Computed values

1. rhombohedral RhPd2Cu in R3m: DFT (r2SCAN) colour CIELAB (L*) 86, colour CIELAB (a*) 0.00, colour CIELAB (b*) 1, colour CIELAB (C*) 1
2. Ba2PtCu6Ga in R-3m: DFT (r2SCAN) colour CIELAB (L*) 79, colour CIELAB (a*) 0.00, colour CIELAB (b*) 5, colour CIELAB (C*) 5